formula	space group	method	volume [Å^3/atom]
Ca-Pt-Rh compound Ca₂PtRh₃	R-3m	PBEsol	17
V-Ir compound VIr₅	Cmmm	MACE-MPA-0 (machine-learned potential)	14